crystal, space group, method, result
HfTi4Ir5, P4/mmm, DFT-r2SCAN, distance between the nearest titanium and iridium atoms 2.64 Å; distance between the nearest hafnium and iridium atoms 2.89 Å
CrCo2Zn, P4/mmm, DFT-r2SCAN, ε_2^inter(0.5 eV) 43; ε_2^inter(0.75 eV) 29; ε_2^inter(1 eV) 26; ε_2^inter(1.25 eV) 27; ε_2^inter(1.5 eV) 29; ε_2^inter(2 eV) 34
Ni4Pt5, I4/mmm, DFT-r2SCAN, ρ 16.6 g/cm³
Ca7SeCl12, R-3, r2SCAN+rVV10 shifted to the HSE06 gap, optical absorption edge at 1 μm⁻¹ (direct transitions only) 5.81 eV; calculated absorption edge offset above E_g 0.03 eV; optical absorption edge at 10 μm⁻¹ (direct transitions only) 5.96 eV; 589 nm absorption coefficient due to k-conserving transitions 0.00 per μm; theoretical maximum power conversion efficiency of a 0.5 μm thick solar cell from direct absorption 0.0 %